DFT results

rev-vdW-DF2 gives a (11-20)-oriented Hf2CSe MAX phase surface (8.5 Å thick layer) (remark: doubtful: it includes the strain energy of another functional's geometry) an E_surf of 2.4 J/m^2. PBEsol gives a (100)-oriented tetragonal titanium manganese oxide TiMnO4 surface (I-4m2, No. 119) (5.6 Å thick layer) a computed band gap of 0.0 eV. HSE06 predicts that orthorhombic Mo4AlSi3Ge4 (Imm2, No. 44) has a computed band gap of 0.0 eV. r²SCAN gives the V(Pt)^{×} defect in hexagonal Rh5Pt intermetallic (P-62m, No. 189) (36-atom supercell) an average DOS within approximately ±0.4 eV of the Fermi level of 1.655 states/eV per atom. MS-PBEl gives ScCr5 (C2/m) (remark: doubtful: it includes the strain energy of another functional's geometry) a ΔEf of 0.4 eV atom⁻¹. vdW-DF predicts that the Lu(Y) defect (site 2 of 2) in rhombohedral strontium yttrium selenide SrY4Se5 (R-3m, No. 166) (dopant: Lu, 6.25%) has an average DOS within approximately ±0.4 eV of the Fermi level of 0.418 states/eV per atom. LDA gives a (110)-oriented surface of cubic MgAgSn intermetallic (F-43m, No. 216) (18.2 Å thick layer) an average DOS within approximately ±0.2 eV of the Fermi level of 0.387 states/eV per atom. PBEsol gives rhombohedral sodium lithium bismuth bromide NaLi2BiBr6 (R3, No. 146) a computed maximum bandgap in the neighbourhood of the Fermi energy of 3.170 eV and a computed energy separation between the highest filled and lowest empty states of 3.170 eV.